With GGA-PBEsol, we obtain for Nb substituting for Ta in Ti6TaSiC4 (space group P-6m2) (1 in 4) a density of states within about 0.4 eV of the Fermi energy of 0.449 states/eV per atom.